First-principles data

[r2SCAN meta-GGA] underdense amorphous InGaZnO₄ of density 4.75 g/cm³, O atom (bonded to 2 Ga and 1 Zn; 3.89 Å from the defect) at an O vacancy (charge +2; the missing O was bonded to 1 In, 1 Ga and 1 Zn; nearest metals In at 2.3 Å, Zn at 2.4 Å, Ga at 2.7 Å, Zn at 2.9 Å and Zn at 3.5 Å) (remark: such values missed their lab check; a learned potential made the glass; includes a lasting rearrangement of the glass; the sign means little, as η is near 1): ¹⁷O quadrupole coupling C_Q (eQV_zz/h) = 4.29 MHz, asymmetry parameter η of the electric field gradient tensor = 0.94